First-principles data

hydroxylated (101) surface of α-cristobalite SiO2, 4.9 OH nm⁻², all single silanols, reaction O-Hf(C5H5)(NMe2)2* + H2S → O-Hf(C5H5)(NMe2)(SH)* + HNMe2 (co-reactant's ligand exchange; following O-H* + HfCp(NMe2)3 → O-Hf(C5H5)(NMe2)2* + HNMe2; the grafted Hf is bonded to one O of the surface), 1.63 nm² surface cell by r²SCAN+rVV10 → R(H-N) in the transition-state geometry, new bond 1.27 angstrom, R(Hf-S) in the transition-state geometry, new bond 3.66 angstrom, TS bond length of the S–H bond that is cleaved 1.67 angstrom, TS bond length of the Hf–N bond that is cleaved 2.13 angstrom, lower bound on the imaginary vibrational wavenumber of the transition state 613 1/cm
amorphous Si3N4 surface with 4.3 NH2 nm⁻² and 4.3 NH nm⁻², reaction BuNH2 → C4H10N* + H* (by N-H scission, opening one of the surface's Si-N bonds; BuNH2 = butylamine), 1.16 nm² supercell by r²SCAN+rVV10 (remark: one patch of a glass that a learned potential made; the slab has a lower form) → H–N separation at the saddle point for the bond that forms 1.66 angstrom, N–Si separation at the saddle point for the bond that forms 1.90 angstrom, dTS(N–H) of the bond cleaved in the reaction 1.07 angstrom, dTS(N–Si) of the bond cleaved in the reaction 2.63 angstrom, lower bound on the magnitude of the imaginary vibrational frequency at the transition state 269 1/cm
clean TiN(100), reaction IMe → C5H7N2* + H* (by C-H scission, with the H going to the surface's N; IMe = 1,3-dimethylimidazol-2-ylidene), 1.16 nm² supercell by r²SCAN+rVV10 → H–N separation at the saddle point for the bond that forms 1.24 angstrom, dTS(C–H) of the bond cleaved in the reaction 1.51 angstrom, lower bound on the magnitude of the imaginary vibrational frequency at the transition state 1126 1/cm